Computed values

Formula & Space group & Method & Remark & ΔE$_{f}$ [eV/atom] \\
\hline
Sn4Ge9Si3 & P3m1 & PBE & doubtful: it includes the strain energy of another functional's geometry & 0.1 \\